* zincblende indium phosphide [F-43m], O_P–Si_In center, charge +1, spin 1/2, about Cs symmetry, nucleus: In with 4 P at 2.55 to 2.59 Å, 4.19 Å from the atom with the most spin, mean of 2 alike: HSE (remark: this charge is never the stable one; the isotropic part lacks core polarization) principal ¹¹⁵In hyperfine coupling constant of smallest magnitude 58.5 MHz, principal ¹¹⁵In hyperfine coupling constant of intermediate magnitude 59.4 MHz, ¹¹⁵In HFC tensor principal value of greatest magnitude 66.9 MHz